[r2SCAN+U+rVV10] Fe2EuBr8 (C2/m): largest spin moment within a sphere = 6.67 μB
[r2SCAN] Al2Ir2CoMnV2 (P-4m2): magnetisation = 0.046 T, spin polarisation at Fermi level = 42 %
[r2SCAN] CoSc6As2 (P-62m): resistivity times mean free path along worst axis = 57.6 ×10⁻¹⁶ Ω m², spin polarisation of current = 44 %
[r2SCAN] La3Pd2Ga9 (Immm): electrons per atom (filled shells, La 5d) = 2.2, band centre from the Fermi level (filled shells, La 5d) = -2.71 eV, electrons per atom (filled shells, La 4f) = 0.2, band centre from the Fermi level (filled shells, La 4f) = -1.91 eV, electrons per atom (filled shells, Pd 4d) = 9.2, band centre from the Fermi level (filled shells, Pd 4d) = -3.40 eV